Simulation summary

Crystal	Symmetry	System	Method	Remark	Result
InMnAgS3	P1	-	DFT-HSE06	-	energy of formation -0.76 eV/atom
YSc2InN4	I-4m2	-	MACE-MPA-0 (machine-learned potential)	-	lowest optical phonon at the zone centre (negative if imaginary) 142.1 cm⁻¹
CdSc2SeTe3	P1	-	DFT-PBEsol	-	mean electron mass 0.90 m_e
Cu2CaSiS4	I-42m	-	DFT (LDA)	without LO-TO splitting	top optical phonon 525 cm-1
Au3Zr2Mg	P4/mmm	using the MgTi2Au3 cell parameters	DFT-r2SCAN	-	calculated band gap 0.00 eV
VWTaC3	R3	-	DFT-PBEsol	-	phonon-limited resistivity at 300 K 42.3 μΩ cm
NbV5C2N4	Amm2	-	MACE-MPA-0 (machine-learned potential)	-	volume 9.7 Å³/atom
YLa2Mg	I-4m2	-	DFT-r2SCAN	-	volume 32.5 Å³/atom